## Sb2S3 [Pnma]
AMSET without the carriers' screening of phonons (r2SCAN's bands fitted to HSE06's, with spin-orbit coupling) results
hole mobility at 900 K (AMSET): 4 cm²/Vs
AMSET-calculated p-type power factor maximized over carrier concentration at 900 K: 4.5 μW/(cm K²)
AMSET-predicted Seebeck coefficient α at n<sub>h</sub> = 10¹⁹ cm⁻³ and T = 900 K: 431 uV/K
maximum p-type thermoelectric figure of merit at 900 K (assumed κ<sub>L</sub>): 0.29
AMSET hole mobility along the second-best axis at 900 K: 3 cm²/Vs
intrinsic hole–polar-phonon scattering rate at 900 K: 445.9 per ps

## MgBeSi<sub>2</sub>As<sub>4</sub> [I-4]
AMSET without the carriers' screening of phonons (r2SCAN's bands fitted to HSE06's, with spin-orbit coupling) results
hole mobility at 900 K (AMSET): 41 cm²/Vs
AMSET-calculated p-type power factor maximized over carrier concentration at 900 K: 39.0 μW/(cm K²)
AMSET-predicted Seebeck coefficient α at n<sub>h</sub> = 10¹⁹ cm⁻³ and T = 900 K: 472 uV/K
maximum p-type thermoelectric figure of merit at 900 K (assumed κ<sub>L</sub>): 1.62
AMSET hole mobility along the second-best axis at 900 K: 40 cm²/Vs
intrinsic hole–polar-phonon scattering rate at 900 K: 54.0 per ps

## Rb2MgSiTe4 [#121]
AMSET without the carriers' screening of phonons (r2SCAN's bands fitted to HSE06's, with spin-orbit coupling) results
hole mobility at 900 K (AMSET): 2 cm²/Vs
AMSET-calculated p-type power factor maximized over carrier concentration at 900 K: 3.3 μW/(cm K²)
AMSET-predicted Seebeck coefficient α at n<sub>h</sub> = 10¹⁹ cm⁻³ and T = 900 K: 478 uV/K
maximum p-type thermoelectric figure of merit at 900 K (assumed κ<sub>L</sub>): 0.27
AMSET hole mobility along the second-best axis at 900 K: 2 cm²/Vs
intrinsic hole–polar-phonon scattering rate at 900 K: 511.6 per ps

## NbI<sub>2</sub>Cl<sub>2</sub> [Immm], temperature: 900, bands: hse06, carriers: holes, doping: 19
AMSET without the carriers' screening of phonons (r2SCAN's bands fitted to HSE06's, without spin-orbit coupling) results
hole mobility at 900 K (AMSET): 0.0 cm²/Vs
AMSET hole mobility along the second-best axis at 900 K: 0.0 cm²/Vs
POP share of the total hole scattering rate at 900 K (pure crystal): 94 %
intrinsic hole–polar-phonon scattering rate at 900 K: 784.8 per ps
AMSET carrier mobility at a p-type doping level of 10¹⁹ cm⁻³ and T = 900 K: 0.0 cm²/Vs
σ (p = 10¹⁹ cm⁻³, 900 K, AMSET): 0.00 S/cm